DFT results

r2SCAN+rVV10 with HSE06 band edges run on α-TiNBr in Pmmn, N on Br's site, in equilibrium with the phases into which the crystal would decompose (remark: further charges may be stable) finished: defect formation energy at the valence band maximum (q = +1) = 2.62 eV, defect formation energy at the valence band maximum (q = 0) = 3.80 eV, defect formation energy at the valence band maximum (q = -2) = 5.36 eV
r2SCAN with HSE06 band edges run on Si-I, Cu interstitial, at the chemical potential limit most favorable to the defect finished: defect formation energy at the valence band maximum (q = +1) = 0.96 eV, defect formation energy at the valence band maximum (q = 0) = 2.00 eV
r2SCAN with HSE06 band edges run on Ca2Mg(PO4)2·2H2O in P-1, H vacancy, site 2i at 0.08 0.17 0.68, in the growth that favours it most finished: defect formation energy at the valence band maximum (q = +1) = 1.02 eV, defect formation energy at the valence band maximum (q = 0) = 1.92 eV, defect formation energy at the valence band maximum (q = -1) = 3.78 eV
r2SCAN+rVV10 with HSE06 band edges run on BaCuScTe2Se in Cmcm, N on Te's site, in the growth that favours it most finished: defect formation energy at the valence band maximum (q = 0) = 2.72 eV, defect formation energy at the valence band maximum (q = -1) = 2.74 eV
r2SCAN+rVV10 with HSE06 band edges run on Ag2 Ge1 Hg1 Se1 Te3 in Cm, No. 8, vacant Se site, at the chemical potential limit most favorable to the defect (remark: further charges may be stable) finished: defect formation energy at the valence band maximum (q = 0) = 1.26 eV
r2SCAN+rVV10 with HSE06 band edges run on 1T-ZrS2, Li interstitial, at the chemical potential limit most favorable to the defect finished: defect formation energy at the valence band maximum (q = +1) = -1.39 eV, defect formation energy at the valence band maximum (q = 0) = 0.27 eV
r2SCAN with HSE06 band edges run on Al1 Cu2 Ga1 Se4 in I-42m, No. 121, vacant Cu site, at the chemical potential limit most favorable to the defect finished: defect formation energy at the valence band maximum (q = 0) = 0.34 eV, defect formation energy at the valence band maximum (q = -1) = 0.41 eV
r2SCAN with HSE06 band edges run on alpha-AgGaO2, substitutional Cl on the O site, at the chemical potentials of the host's decomposition phases (remark: further charges may be stable) finished: defect formation energy at the valence band maximum (q = +1) = 1.68 eV, defect formation energy at the valence band maximum (q = 0) = 3.66 eV
r2SCAN+rVV10 with HSE06 band edges run on Cd1 Hg1 Te2 in P3m1, No. 156, substitutional Li on the Hg site, at the chemical potential limit most favorable to the defect finished: defect formation energy at the valence band maximum (q = +1) = 0.95 eV, defect formation energy at the valence band maximum (q = 0) = 0.60 eV, defect formation energy at the valence band maximum (q = -1) = 0.65 eV
r2SCAN with HSE06 band edges run on O4 Pb1 U1 in Pbcm, No. 57, native Pb interstitial, at the chemical potential limit most favorable to the defect (remark: further charges may be stable) finished: defect formation energy at the valence band maximum (q = +4) = -1.74 eV, defect formation energy at the valence band maximum (q = +3) = -0.83 eV, defect formation energy at the valence band maximum (q = +2) = -0.30 eV
r2SCAN with HSE06 band edges run on Al1 N1 O1 Zn1 in Pmc21, No. 26, vacant Zn site, at the chemical potentials of the host's decomposition phases finished: defect formation energy at the valence band maximum (q = +4) = 3.87 eV, defect formation energy at the valence band maximum (q = +3) = 3.50 eV, defect formation energy at the valence band maximum (q = +1) = 4.88 eV, defect formation energy at the valence band maximum (q = 0) = 4.16 eV, defect formation energy at the valence band maximum (q = -1) = 5.64 eV, defect formation energy at the valence band maximum (q = -2) = 8.04 eV
r2SCAN with HSE06 band edges run on Au3 O6 Sc1 in P-1, No. 2, substitutional Cr on the Sc site, at the chemical potentials of the host's decomposition phases finished: defect formation energy at the valence band maximum (q = +2) = 0.38 eV, defect formation energy at the valence band maximum (q = +1) = -0.09 eV, defect formation energy at the valence band maximum (q = 0) = 0.81 eV
r2SCAN with HSE06 band edges run on S3 Sr2 Zn1 in Pnma, No. 62, native S interstitial, at the chemical potential limit most favorable to the defect finished: defect formation energy at the valence band maximum (q = +2) = 0.33 eV, defect formation energy at the valence band maximum (q = +1) = 0.65 eV, defect formation energy at the valence band maximum (q = 0) = 1.17 eV, defect formation energy at the valence band maximum (q = -1) = 4.49 eV, defect formation energy at the valence band maximum (q = -2) = 6.94 eV
r2SCAN with HSE06 band edges run on Al1 N1 in P42/mnm, No. 136, substitutional Ti on the Al site, at the chemical potential limit most favorable to the defect finished: defect formation energy at the valence band maximum (q = +1) = -1.57 eV, defect formation energy at the valence band maximum (q = 0) = 2.11 eV, defect formation energy at the valence band maximum (q = -1) = 7.20 eV, defect formation energy at the valence band maximum (q = -2) = 13.14 eV
r2SCAN with HSE06 band edges run on O4 Sc1 Y1 in Cm, No. 8, substitutional S on the O site, 2a site (0.78, 0, 0.66), in equilibrium with the host's decomposition products finished: defect formation energy at the valence band maximum (q = +4) = 2.78 eV, defect formation energy at the valence band maximum (q = +3) = 3.86 eV, defect formation energy at the valence band maximum (q = +1) = 7.96 eV, defect formation energy at the valence band maximum (q = 0) = 9.23 eV
r2SCAN with HSE06 band edges run on Cu6 S8 Sn1 W1 in F-43m, No. 216, substitutional N on the S site, 16e position (0.88, 0.88, 0.88), grown under conditions most conducive to this defect finished: defect formation energy at the valence band maximum (q = 0) = 2.80 eV, defect formation energy at the valence band maximum (q = -1) = 3.03 eV
r2SCAN with HSE06 band edges run on alpha-NaFeO2-type SrHfN2, Sr antisite on the Hf site, at the chemical potential limit most favorable to the defect finished: defect formation energy at the valence band maximum (q = -2) = 4.39 eV
r2SCAN with HSE06 band edges run on chalcopyrite AgAlS2, substitutional Cr on the Al site, at the chemical potential limit most favorable to the defect finished: defect formation energy at the valence band maximum (q = +3) = 1.06 eV, defect formation energy at the valence band maximum (q = +1) = 0.21 eV, defect formation energy at the valence band maximum (q = 0) = 1.26 eV, defect formation energy at the valence band maximum (q = -1) = 3.34 eV, defect formation energy at the valence band maximum (q = -2) = 6.72 eV
r2SCAN with HSE06 band edges run on La5 N1 O2 S4 in C2/m, No. 12, substitutional Pm on the La site, Wyckoff position 4i (0.08, 0, 0.59), at the chemical potential limit that most favours the defect finished: defect formation energy at the valence band maximum (q = +1) = -0.19 eV, defect formation energy at the valence band maximum (q = 0) = 0.00 eV, defect formation energy at the valence band maximum (q = -1) = 2.38 eV
r2SCAN+rVV10 with HSE06 band edges run on As3 Ge1 In1 Zn1 in Cm, No. 8, Zn antisite on the In site, at the chemical potential limit most favorable to the defect finished: defect formation energy at the valence band maximum (q = 0) = 0.17 eV, defect formation energy at the valence band maximum (q = -1) = 0.22 eV
r2SCAN+rVV10 with HSE06 band edges run on Ba1 Ca1 P2 Zn1 in Cmc21, No. 36, substitutional Pr on the Ca site, at the chemical potential limit most favorable to the defect finished: defect formation energy at the valence band maximum (q = +1) = -0.41 eV, defect formation energy at the valence band maximum (q = 0) = 0.77 eV
r2SCAN with HSE06 band edges run on Ba(ClO3)2·H2O in C2/c, O vacancy, site 4e at 0 0.8 0.25, in equilibrium with the phases into which the crystal would decompose (remark: further charges may be stable) finished: defect formation energy at the valence band maximum (q = 0) = 3.19 eV
r2SCAN with HSE06 band edges run on Al1 K2 Li1 P2 in Ibam, No. 72, vacant P site, at the chemical potential limit most favorable to the defect finished: defect formation energy at the valence band maximum (q = +3) = -0.25 eV, defect formation energy at the valence band maximum (q = +2) = -0.41 eV, defect formation energy at the valence band maximum (q = +1) = -0.03 eV, defect formation energy at the valence band maximum (q = 0) = 1.82 eV, defect formation energy at the valence band maximum (q = -1) = 4.42 eV, defect formation energy at the valence band maximum (q = -2) = 7.38 eV
r2SCAN with HSE06 band edges run on AgCuGeSe3 in Cc, Ag on Cu's site, in the growth that favours it most finished: defect formation energy at the valence band maximum (q = 0) = 0.13 eV